First-principles data

| crystal | space group | case | theory | remark | ²⁹Si a$_{iso}$ [MHz] | anisotropic part b of the silicon-29 hyperfine interaction (where A∥ = a + 2b) [MHz] |
|---|---|---|---|---|---|---|
| 4H-carborundum | No. 186 | complex of a hydrogen interstitial defect and a silicon-on-carbon antisite (H$_{\mathrm{i}}$–Si$_{\mathrm{C}}$), 4H polytype, charge 0, spin 1/2, on the hexagonal site of C, about Cs symmetry, nucleus: Si with 1 H at 1.84 Å, 3 C at 1.87 to 1.88 Å and 1 Si at 2.18 Å, 1.84 Å from the atom with the most spin | PBEsol on HSE06 geometries | this charge is never the stable one; the isotropic part lacks core polarization | -103 | -8.81 |
| elemental silicon-I | - | substitutional cobalt (Co$_{\mathrm{Si}}$), charge 0, spin 1/2, about C3v symmetry, nucleus: Si with 4 Si at 2.34 to 2.36 Å, 3.91 Å from the atom with the most spin, mean of 3 alike | PBEsol on HSE06 geometries | not fully relaxed; another electronic state than HSE06's; may be spin-contaminated; the isotropic part lacks core polarization | -23.6 | -3.76 |
| alpha-quartz SiO2 | P3221 | Sn on Si's site next to interstitial O, charge +1, spin 1/2, about C1 symmetry, nucleus: Si with 4 O at 1.58 to 1.74 Å, 2.32 Å from the atom with the most spin | r2SCAN on HSE06 geometries | the isotropic part lacks core polarization | 13.9 | -0.67 |
| orthorhombic disilicon dinitride oxide | No. 36 | silicon monovacancy (V$_{\mathrm{Si}}$), charge -1, spin 1/2, about C1 symmetry, nucleus: Si with 1 O at 1.63 Å and 3 N at 1.71 to 1.74 Å, 1.71 Å from the atom with the most spin, the lower in isotropic coupling's size of 2 such | DD-PBE0 on HSE06 geometries | this charge is never the stable one; the isotropic part lacks core polarization | 32.0 | -1.16 |
| β-Si3N4 | P63/m | P on Si's site next to a vacancy of N, charge -3, spin 1/2, on the N site with 3 Si at a mean 1.74 Å, about Cs symmetry, nucleus: Si with 4 N at 1.62 to 1.77 Å, 3.41 Å from the atom with the most spin | HSE06 | its atoms moved far from the named sites; the isotropic part lacks core polarization | 7.88 | -0.40 |